Computed values

Calculations on the aqueous cleavage of the Si-C bond of Si(OH)3-CH=CH2 (a cluster model of a low-k film, as made or after a plasma) by HF (1 M etchant, 3 more waters treated explicitly, associative channel) with B3LYP-D4/C-PCM (remark: this method missed its lab check) yield a ΔG(lower → upper point) at T = 25 °C using the barrier-determining pair from ωB97M-V of 149.4 kJ mol⁻¹.
With r2SCAN+rVV10, we obtain for the reaction Si-CH3 + H2O → Si-OH + CH4 of one molecule with one Si-CH3 bond in organosilicate glass (SiCOH) with one methyl group to three Si (modelled as Si30C10O55H30) (at one 1.83 Å bond picked for a low product, with the attacked Si bonded to 3 O and 1 C, and the leaving C to 3 H and 1 Si at angles of 109°, 112° and 113° to the bond, at the transition state) (remark: the glass is a bond-switching model) a QTAIM charge of the attacked Si center of 3.20 e, a Bader effective charge of the departing C atom of -0.65 e, a QTAIM charge of the molecule's O atom of -1.38 e and a Bader charge on the transferred H atom of 0.48 e.
With r2SCAN+rVV10, we obtain for an anatase cell of 8 TiO2 units with 4 of its titanium atoms replaced by germanium (one special quasirandom structure, stress-free) (remark: this method missed its lab check; these methods wrongly put other TiO2 phases below rutile) a relative energy (rutile = 0) of 116.5 meV per formula unit.
With B2GP-PLYP-D3(BJ)//ωB97X-D3(BJ), we obtain for gaseous FeCp(SiH3)(CO)2 (name: dicarbonyl(cyclopentadienyl)(silyl)iron) (remark: not checked against measurements; the double hybrid and the other functionals disagree; spin-contaminated) a first adiabatic ionization energy of 8.54 eV.
Calculations on O_i defect in amorphous In-Ga-Zn oxide, cation ratio In:Ga:Zn = 3:2:1 (at a site where it rests at charge 0 as a peroxide ion, with O bonded to Ga at 1.97 Å, Ga at 2.02 Å, Zn at 2.15 Å, and O bonded to In at 2.18 Å, Zn at 2.24 Å, Fermi level at the conduction band minimum, against ½O2) with HSE06 (relaxed in HSE06) (remark: a learned potential made the glass; not checked against measurements, and a related check on crystals missed; one site in one model) yield an energy of formation for charge state 0 of 0.98 eV, an energy of formation for charge state -1 of 0.45 eV and an energy of formation for charge state -2 of -0.48 eV.
Calculations on the reaction Ta(CH3CH(CH2)CH3)F4* + H* → TaF4* + CH3CH(CH3)CH3* on Al-terminated Al3Ta(110) with harmonic transition-state theory on RPBE//rev-vdW-DF2 (remark: a lower minimum lies just before the saddle) yield a log10(k_f/s⁻¹) at 200 °C, per site at unit coverages of 11.8, a log10(k_f/s⁻¹) at 300 °C, per site at unit coverages of 12.1 and a log10(k_f/s⁻¹) at 400 °C, per site at unit coverages of 12.3.
Calculations on MoCl5 adsorbed on a full inhibitor layer of butanethiol (bound by BuSH + OH* → C4H9S* + H2O; 3.0 per nm²), less one molecule per cell, on hydroxylated m-ZrO2(-111) with 4.5 × 10¹⁴ bridging OH/cm² (1.33 nm² supercell) with r2SCAN+rVV10 yield a shortest Cl–Zr distance between the molecule and the surface (Cl in the molecule, Zr in the surface) of 2.78 angstrom, a minimum Mo(molecule)–S(inhibitor) distance of 2.36 angstrom, a Δz of the precursor's Mo from the undisturbed layer's top heavy atom, positive above it of -1.6 angstrom and a net Bader charge of the adsorbed molecule of -0.49 e.
Calculations on Ru(cyclo[CCHCHCHCHCH])(tmm) adsorbed on Ru(0001) (tmm: trimethylenemethane) with rev-vdW-DF2 yield a q_Bader(ads) of -0.92 e, a ΔΦ_ads at an area of 1.59 nm² per adsorbate of -1.03 eV and a highest-frequency harmonic mode of the adsorbate of 3061 cm^-1.
With hybrid DFT (HSE06), we obtain for the Sr_C defect in 4H-carborundum (at the 2a Wyckoff position with 4 Si nearest neighbours, average distance 1.89 Å) (remark: the host's gap may be too narrow) a (+4/+3) transition level above the valence band of 0.59 eV and a (+4/+3) transition level below the conduction band of 2.55 eV.
Calculations on P on O's site in monoclinic HfO2 (space group P21/c) (charge +2, spin 1/2, on the O site with 3 Hf at a mean 2.08 Å, about C1 symmetry, nucleus: Hf with 6 O at 2.04 to 2.20 Å and 1 P at 2.50 Å, 2.5 Å from the atom with the most spin) with PBEsol on HSE06 geometries (remark: this charge is never the stable one; the isotropic part lacks core polarization) yield a ¹⁷⁷Hf Fermi contact hyperfine interaction of 7.02 MHz and an axial part (A∥ − A_iso)/2 of the ¹⁷⁷Hf hyperfine tensor of 4.56 MHz.
Calculations on the reaction Ru(tmm)(CO)3 → Ru(tmm)(CO)2* + CO* (Ru(tmm)(CO)3 = tricarbonyl(trimethylenemethane)ruthenium) at a full inhibitor layer of pyridine (bound by pyridine → C5H4N* + ½ H2; 4.7 per nm²), less one molecule per cell, on bare (111) face of copper (surface cell area 1.48 nm², p = 10 Pa) with transition-state theory on r2SCAN+rVV10 (remark: not checked against measurements; an unconfirmed saddle; the inhibitors move aside, over an unknown barrier; with estimated vibrations) yield a k_B T² d ln k/dT for the reaction from the adsorbed state at 250 °C of 1.45 eV, a log10 of the attempt frequency for reaction from the adsorbed state in s⁻¹ at 250 °C of 13.0, a base-10 logarithm of the unimolecular rate constant from the adsorbed state in s⁻¹ at 250 °C of -1.0, a log k_b (base 10, backward reaction, s⁻¹) at 250 °C of 10.5 and a log10(forward TOF / s⁻¹) at 250 °C, without the back reaction of -9.7.
With DFT (r2SCAN), we obtain for wurtzite AlN with Zn on 16.7% of the cation sites and Ti on 16.7% of the cation sites ((0001) film at +2% biaxial strain, one quasi-random Al32Zn8Ti8N48 cell) (remark: the same calculation in r2SCAN+rVV10 missed its lab check) an ε_∞ perpendicular to c of 5.31 and an extraordinary component of the high-frequency dielectric tensor, E ∥ c of 5.62.
With ωB97M-V//r2SCAN+rVV10, we obtain for the reaction Zr* + 4 F* + HI(g) → Zr vacancy + ZrF3I(g) + HF(g) at a top Zr atom (originally bonded to 6 F) on β-ZrF4 (-111) facet (1.80 nm² surface cell) (remark: r2SCAN+rVV10 missed its lab check on which materials etch) a ΔE_rxn per atom removed (overall reaction) of 3.09 eV.
With G0W0@r2SCAN + r2SCAN relaxation energies, we obtain for Ti on Al's site in CuAu-ordered GaAlAs2 (space group P-4m2) (an ordered alloy) (remark: less sure for a partly filled d or f shell; not converged with the cell's size; not checked against measurements) a (+1/0) donor level above the valence band of 0.97 eV.
Calculations on gaseous InCl(NMe2)2 (name: chlorobis(dimethylamido)indium) with binary-encounter-Bethe (BEB) theory on Hartree-Fock orbitals with an ωB97M-V threshold (remark: not checked against measurements) yield an electron-impact TICS at 50 eV of 20.6 Å², an electron-impact TICS at 70 eV of 22.1 Å², an electron-impact TICS at 100 eV of 21.7 Å², an electron-impact TICS at 200 eV of 17.5 Å², an electron-impact TICS at 500 eV of 10.4 Å² and an electron-impact TICS at 1000 eV of 6.38 Å².
Calculations on the reaction O-H* + O-Hf(OH)3* → (O)2Hf(OH)2* + H2O (condensation; following O-H* + HfCl4 → O-HfCl3* + HCl and then O-HfCl3* + H2O → O-HfCl2(OH)* + HCl and then O-HfCl2(OH)* + H2O → O-HfCl(OH)2* + HCl and then O-HfCl(OH)2* + H2O → O-Hf(OH)3* + HCl; the grafted Hf is bonded to one O and two OH of the surface) on hydroxylated α-Al2O3(0001) with 15.3 bridging OH/nm² (1.37 nm² surface cell) with RPBE//r2SCAN+rVV10 (remark: not checked against measurements) yield a reaction energy to the separated products of 1.11 eV, a ΔE_rxn (separated products, best site found) of 0.88 eV, a reaction energy with products still adsorbed of 0.31 eV and a desorption energy of the gaseous product of 0.80 eV.